First-principles data

| formula | symmetry | system | functional | remark | result |
|---|---|---|---|---|---|
| hexagonal La2O3 | P-3m1 | Si on La's site, charge -1, atom: O with 1 Si at 1.82 Å and 5 La at 2.59 to 2.97 Å, 1.8 Å from the defect | r2SCAN ΔSCF | such values missed their lab check | O 1s XPS chemical shift vs. the equivalent site in the defect-free crystal 0.92 eV; O 1s core-level binding energy shift relative to the average over O sites in the perfect crystal 0.65 eV; O 1s initial-state CLS vs. the equivalent site in defect-free bulk 0.59 eV; final-state contribution to the O 1s core-level shift relative to the same site in the perfect crystal 0.33 eV |
| polar o-phase (Pca21) HfO2 (100) film with 6 layers of metal ions and vacuum on both sides | - | polar axis c, 1×2 cell, bare, doped with 1 La for Hf and 1 interstitial H per 51 Å² cell, dopants in the outermost cation layer | r2SCAN+rVV10 | not checked against measurements; the doped film is only metastable | dopant solution energy (H2O and hexagonal La2O3 consumed, monoclinic HfO2 formed) -2.245 eV per La; change in the vacuum level difference across the slab relative to the undoped slab (surface closer to the dopants minus surface farther away) -1.12 eV |
| β-Si3N4 | P63/m | Hf on Si's site, charge -1, spin 1/2, about Cs symmetry, nucleus: N with 2 Si at 1.65 to 1.68 Å and 1 Hf at 2.00 Å, 2.0 Å from the atom with the most spin, mean of 2 alike | r2SCAN on HSE06 geometries | in a test radical the isotropic part was over 25% off the all-electron value | a_iso(¹⁴N) 8.64 MHz; ¹⁴N anisotropic hyperfine constant b (A∥ = a + 2b) 1.24 MHz |
| amorphous Ga-Zn oxide (Ga:Zn = 2:1) | - | O atom (bonded to 3 Ga and 1 Zn; to 2 Ga and 1 Zn without the defect; 2.83 Å from the defect) at interstitial H (charge -1; as H on metal; nearest metals Ga at 1.6 Å, Zn at 1.8 Å, Ga at 2.9 Å, Ga at 3.2 Å and Zn at 3.2 Å) | HSE06 on r2SCAN geometries | such values missed their lab check; a learned potential made the glass; usually not the lowest form at this charge; includes a lasting rearrangement of the glass | oxygen-17 quadrupolar coupling C_Q 3.23 MHz |
| an isolated pair of neutral S and La atoms | - | lowest electronic state found, relative to the separate atoms | scalar-relativistic r2SCAN | not checked against measurements | pair potential V(r) at r = 0.25 Å 9317.4 eV; pair potential V(r) at r = 0.3 Å 6144.7 eV; pair potential V(r) at r = 0.35 Å 4130.3 eV; pair potential V(r) at r = 0.4 Å 2888.9 eV; pair potential V(r) at r = 0.45 Å 2095.7 eV; pair potential V(r) at r = 0.5 Å 1565.8 eV |
| ligand-exchange pathway from SiH3N(CH3)2 + SiCl4 to SiH2ClN(CH3)2 + SiHCl3 in the gas phase | - | - | ωB97X-D3(BJ) | - | R_Si–H (reacting bond in reactant 1) 1.49 Å; Mayer bond order of the reacting Si-H bond in the first reactant 0.95; Hirshfeld atomic charge on silicon in reactant 1 0.34 e; second reactant's reacting Si–Cl bond length 2.02 Å; MBO(Si–Cl) for the reacting bond in the second reactant 1.25; charge on the silicon centre in the second reactant by Hirshfeld partitioning 0.34 e |
| bare alpha-Al2O3 (0001) | - | surface O atom (bonded to Al, and to Mo of the adsorbate; 0.7 Å above the adsorbate-free surface's top heavy atom) beside intact adsorbed MoF6, adsorbed at an areal density of 0.73/nm² | r2SCAN on r2SCAN+rVV10 geometries | partly dissociated, with a bond stretched by over 18%; at best metastable, as a reacted form is lower; a bond of the surface opens | Bader charge on O in the ground state -1.17 e |
| the reaction CH3NCH* → CH3N* + CH* on Si-terminated CoSi2(111) precovered with 13.5 Si per nm² | - | 1.12 nm² cell | harmonic transition-state theory on optB88-vdW//rev-vdW-DF2 | the same calculation in rev-vdW-DF2 missed its lab check on clean surfaces' barriers; the surface itself rearranges | log10 of the forward rate constant in s⁻¹ at 200 °C 0.6; log10 of the forward rate constant in s⁻¹ at 300 °C 2.7; log10 of the forward rate constant in s⁻¹ at 400 °C 4.3; log10 of the backward rate constant in site⁻¹ s⁻¹ at 300 °C and unit coverages -4.7 |